Simulation summary

Task: estimate the DFT (r2SCAN) result for La2AuAl7 in P4mm.
Answer: nearest-neighbour Au–Al distance 2.50 Å, shortest Al–Al distance 2.55 Å and nearest-neighbour La–Al distance 3.27 Å

Q: What does DFT (r2SCAN) give for intermetallic Ta3Mn in No. 71?
A: The nearest-neighbour Ta–Mn distance is 2.66 Å.

Q: What does DFT (r2SCAN) give for intermetallic Y3Zn4Ga4 in No. 71?
A: The nearest-neighbour Zn–Ga distance is 2.51 Å, the nearest-neighbour Y–Ga distance is 3.02 Å and the nearest-neighbour Y–Zn distance is 3.06 Å.

Q: What does DFT (r2SCAN) give for intermetallic TiTa5Nb4 in No. 12?
A: The nearest-neighbour Ta–Nb distance is 2.82 Å, the shortest Nb–Nb distance is 2.83 Å, the shortest Ta–Ta distance is 2.84 Å and the nearest-neighbour Ti–Ta distance is 2.86 Å.